Calculated properties

DD-PBE0 on HSE06 geometries predicts that the F–Ti complex (FO–TiMg) in rock-salt magnesia (charge +1, spin 1, about C4v symmetry, nucleus: Ti with 5 O at 2.13 to 2.16 Å and 1 F at 2.24 Å, part of the defect and with the most spin) (remark: transition-metal guests' couplings missed their lab check; the orbital term is left out, and may be large) has a ⁴⁷Ti anisotropic hyperfine coupling b (A∥ = a + 2b) of -7.66 MHz.
r²SCAN on HSE06 geometries predicts that the Ge–Ti complex (GeAl–TiAl) in wurtzite aluminum nitride [P6_3mc] (charge +1, spin 1/2, about Cs symmetry, nucleus: N with 3 Al at 1.85 to 1.89 Å and 1 Ti at 2.03 Å, 2.03 Å from the atom with the most spin) has a ¹⁴N nuclear quadrupole coupling constant of 0.43 MHz and an atomic spin population (Voronoi partitioning) of 0.034 electrons.
r²SCAN+rVV10//rev-vdW-DF2 gives SiH2Cl adsorbed on the N(CH3)2-precovered Si-terminated Mo3Si(110) surface (3.7 N(CH3)2/nm²) (in-plane cell area 1.35 nm²) (remark: the same calculation in rev-vdW-DF2 missed its lab check on clean surfaces; the layer rearranges into a higher form than its reference, and a lower one may exist; the search may have missed a lower arrangement of the layer) a formation energy taking SiH4(g), HCl(g) and H2(g) as reference states of -1.78 eV and an E_ads − E_ads(clean surface), positive if weaker of 0.24 eV.
transition-state theory on rev-vdW-DF2//r²SCAN+rVV10 gives the etch step (*Si)SiH3 + *Ge-H → *Si-*Ge + SiH4(g) (SiH4 leaving, with a neighbour's H; once the site has reacted with 2 H2) on H/Si0.5Ge0.5(100)-(2×1) at a coverage of one H on each dimer atom (before its 2.35 Å bond breaks, the reacting Si has bonded neighbors H at 1.48, 1.49, 1.49 Å and Si at 2.35 Å, simulation cell area 1.22 nm²) (remark: r2SCAN+rVV10 missed its lab check on barriers; a lower path may exist; one random arrangement of the alloy) a barrier-crossing rate constant at 25 °C, expressed as log10(k/s⁻¹) of -17.2, a barrier-crossing rate constant at 250 °C, expressed as log10(k/s⁻¹) of -3.6 and a barrier-crossing rate constant at 600 °C, expressed as log10(k/s⁻¹) of 3.6.